DFT results

[HISS] unsaturated bond on a Ga atom bonded to three As atoms, close to the interface of HfO₂ on GaAs(110), 1.0 Å into the GaAs from interface 2, the lower (110) face of GaAs against HfO2, total charge 0, reaction: Ga• + NH3 → Ga-NH2 + H (remark: one path at one site in one model; the released atom ends up bonded, not free; not checked against measurements): transition-state energy relative to the isolated neutral dangling bond and gas-phase NH₃ = 1.23 eV, relative energy of the final state (zero: separated neutral dangling bond and NH₃ gas molecule) = 0.11 eV
[r2SCAN+rVV10] Si dangling bond back-bonded to three O atoms near the interface of SiO₂ on Si₀.₇₅Ge₀.₂₅(001) strained to Si, 3.6 Å into the amorphous SiO2 from interface 2, total charge 0, reaction: Si• + NH3 → Si-NH2 + H (remark: one path at one site in one model; the bonds that change differ from those named; an end point may not be fully relaxed; not checked against measurements): transition-state energy relative to the isolated neutral dangling bond and gas-phase NH₃ = -0.34 eV